First-principles data

r2SCANh gives orthorhombic CaTi2O5 (#59) a magnetic moment per atom of 0.0 μ_B/atom. r²SCAN gives trigonal ZnAl4P4S (#156) a V/N of 20 Å³ per atom. r²SCAN gives hexagonal ordered Ta0.5Nb0.5N (#187) a √⟨v_F²⟩ of 3.63 10⁵ m/s, an a-axis plasma energy ħω_p of 1.18 eV, a plasma frequency for light polarized along b of 1.18 eV and a ħω_p,c of 0.89 eV. r2SCAN+U predicts that monoclinic K2ZnV2O7 (#15) has a ΔH_f of -2.3 eV atom⁻¹. r²SCAN predicts that tetragonal Zr6RuOs2 (#139) has a V/N of 19 Å³ per atom. Experimentally, Cu3Ge (Pmmn) has a work function of 4.47 eV (epitaxial film on sapphire, average value, Kelvin probe force microscopy). r²SCAN gives the cubic Cu3Ge(211) surface (#225) an E_vac − E_F of 4.7 eV. r²SCAN gives hexagonal ordered W0.5Mo1.5N3 (#193) a compression modulus of 272 GPa. r2SCANh predicts that monoclinic Sc2WO6 (#13) has a clamped-ion dielectric permittivity ε(∞) of 4.85, a lowest Γ-point optical vibrational wavenumber of 84 cm-1 and a top of the phonon spectrum at Γ with the LO–TO correction applied of 891 cm-1. HSE06 predicts that CoAsTe (Pbca) has a calculated minimum direct energy gap of 0.64 eV. Boltzmann equation in the hybrid HSE06 predicts that tetragonal Cs2SnBrCl5 (#107) (temperature: 300) has a mean ratio of phonon linewidth to phonon frequency at 300 K from the Boltzmann equation with HSE06 force constants of 14.82 %. r²SCAN predicts that ScZr4C4O (R3m) has a shear modulus of elasticity of 147 GPa and an elastic modulus of 357 GPa. r²SCAN predicts that Ag2Sn2Si3As6 (I-42m) has a magnetic moment per atom of 0.0 μ_B/atom. r²SCAN gives tetragonal ZnC2 (#136) a shear modulus of elasticity of 33 GPa and an elastic modulus of 88 GPa. r²SCAN predicts that monoclinic BaWO3F2 (#6) has a compression modulus of 45 GPa. r²SCAN gives orthorhombic Cs3KRe2N6 (#39) a shear modulus of elasticity of 14 GPa and an elastic modulus of 37 GPa. PBEsol gives tetragonal DyCu2Al2 (#139) a V/N of 17 Å³ per atom. r²SCAN gives the tetragonal Sr6CaBi2F10(109) surface (#139) an E_vac − E_F of 2.6 eV. r2SCAN+rVV10 gives tetragonal ordered Mg0.2Hg0.8Se (#119) a volumetric mass density of 7.15 g/cc, a decomposition energy ΔE_d (compound minus competing phases) of 31 meV/atom, a cohesive energy of the solid of 2.30 eV atom⁻¹ and an electronic density of states at the Fermi level N(E_F) of 0.00 per eV per atom. r2SCAN+U, with HSE06's ε∞ predicts that CaFe3Ti4O12 (R3) has an ε(0) of 135. r²SCAN predicts that Li3MgCu2GaSi (P-4m2) has a magnetic moment per atom of 0.0 μ_B/atom. r2SCAN+U predicts that TbBiV2W2O12 (P21) has a volumetric mass density of 7.95 g/cc and a decomposition energy ΔE_d (compound minus competing phases) of 2 meV/atom. r²SCAN gives trigonal Ge3SeS2 (#156) a V/N of 22 Å³ per atom. r²SCAN predicts that monoclinic CaYHf2N4 (#10) has a difference in reflectivity between polarization directions at a wavelength of 633 nm of 3 points, an average interband ε_2 from 800 to 2500 nm of 0.8, a volume-normalized absorption cross-section of a small spherical particle in water, averaged over λ = 700–1350 nm of 35.8 μm² per μm³ and a volume-normalized absorption cross-section of a small spherical particle in water, averaged over λ = 400–700 nm of 4.0 μm² per μm³. r2SCAN+U gives CrTaO4 (P2/m) a maximum magnetic moment on an individual atom of 2.47 μB, a magnetisation μ_0M of 0.00 T and an energy advantage of parallel spin alignment over the best alternative arrangement of -2 meV per magnetic atom.